Computed values

HSE06 on r2SCAN geometries run on low-density amorphous structure of InGaZnO4 at 5.24 grams per cubic centimetre, In atom (bonded to 5 O at 2.06 to 2.26 Å), quenched sample no. 2, free of defects (remark: such values missed their lab check, which had only other elements; a learned potential made the glass) finished: ¹¹⁵In NMR quadrupolar coupling parameter C_Q = 236 MHz